How well do first-principles methods describe EuPt4Ge12 (Im-3)?

Band gap: calculated: r²SCAN 0.00 eV | expt.: 0 eV (filled skutterudite, a metal, no gap)
Lattice constant a: calculated: PBE+U 8.755 Å | expt.: 8.636 Å (filled skutterudite); 8.643 Å (filled skutterudite)